Ti₃SnO₈ (P2), point defect N_O (site 2 of 4), 1 of 32 replaced by PBEsol (remark: doubtful) → calculated widest band gap in the vicinity of the Fermi level 1.329 eV
Ru₅Ni₃ (P3m1) by SevenNet-l3i5 (machine-learned potential) → incompressibility 213 GPa
LaBiO₂Te (I4mm) by r2SCAN+D4 → CBM effective mass 0.21 m₀
Ba₂AlTaO₆ (R3̄m), point defect Cd_Al (site 1 of 2), 1 of 4 replaced by r²SCAN → net spin magnetic moment per cell 1 μB, maximum site-projected spin moment 0.174 μB
TaW₄Mo₄ (I4/mmm), (100) facet, 4.7 Å thick by PBEsol → E_surf 4.08 J m⁻²
CePd₂Al₂In₆ (C2/m) by HSE06 → calculated band gap 0.00 eV
TiHf₂TaSe₈ (P2/m), point defect Nb_Hf (site 1 of 2), 1 of 4 replaced by r2SCAN+D3(BJ)-ATM → density of states within about 0.4 eV of the Fermi energy 0.411 states/eV per atom
Hf3Ru2Pd (P4/mmm), (101) surface, 12.1 Å film by rev-vdW-DF2 → work function 3.89 eV